Within one-shot HSE06 on r2SCAN+rVV10 orbitals and geometries, an unsupported 6-cation-layer slab model of the rutile (P42/mnm) SnO2 (110) surface (2 × 1 lateral cell, no adsorbates, 2 N-for-O substitutions and 1 O vacancy per 43 Å² of cell area, dopants in the outermost cation plane) (remark: not checked against measurements) is found to have a solution energy (taking up NH3 and giving off H2O) of 1.573 eV per N. a slab model of the monoclinic Hf0.5Zr0.5O2 (001) surface (P21/c, free-standing, 6 cation layers) (Hf and Zr in alternate planes, 2×1 cell, bare, doped with 2 N for O and 1 O vacancy per 53 Å² cell, dopants in the second cation layer at the face with the lower vacuum level before doping) was studied in one-shot HSE06 on r2SCAN+rVV10 orbitals and geometries (remark: not checked against measurements), where its solution energy (taking up NH3 and giving off H2O) equals 2.961 eV per N. a slab model of the monoclinic ZrO2 (001) surface (P21/c, free-standing, 6 cation layers) (2×1 cell, bare, doped with 1 N for O and 1 F for O per 54 Å² cell, dopants in the outermost cation layer) was studied in r2SCAN+rVV10 (remark: not checked against measurements), where its solution energy (taking up HF and NH3 and giving off H2O) equals 1.024 eV per N and its change on doping in the vacuum-level step (face near the dopants minus far face) equals -0.29 eV. an unsupported (100) thin film of β-phase (C2/m) Ga2O3 with a thickness of 6 cation layers (indexed on a 12.2 × 3.0 × 5.8 Å cell, 2×1 cell, bare, doped with 2 N for O and 1 O vacancy per 35 Å² cell, dopants in the second cation layer) was studied in LDA on r2SCAN+rVV10 geometries (remark: not checked against measurements), where its solution energy (taking up NH3 and giving off H2O) equals 2.532 eV per N and its change on doping in the vacuum-level step (face near the dopants minus far face) equals -1.12 eV. a free-standing (100) film of 6 cation layers cut from polar orthorhombic (Pca21) HfO2 (polar axis c, 1×2 cell, bare, doped with 1 N for O and 1 F for O per 51 Å² cell, dopants in the second cation layer) was studied in one-shot HSE06 on r2SCAN+rVV10 orbitals and geometries (remark: not checked against measurements; the doped film is only metastable), where its solution energy (taking up HF and NH3 and giving off H2O) equals 1.809 eV per N.